Simulation summary

1. TaCo4Be3 (P4/mmm): r2SCAN meta-GGA shear modulus 123 GPa, Young's modulus 311 GPa
2. thorium palladium germanide (Th₃Pd₂Ge₄) (C2/m, no. 12): r2SCAN meta-GGA shear modulus 56 GPa, Young's modulus 144 GPa